1. Bi2In8Au, (100) slab, about 8 Å thick (on the ordered crystal's own axes): v2-sregTM (remark: doubtful) near-Fermi-level density of states (DOS, window half-width ≈ 0.2 eV) 0.612 states/eV per atom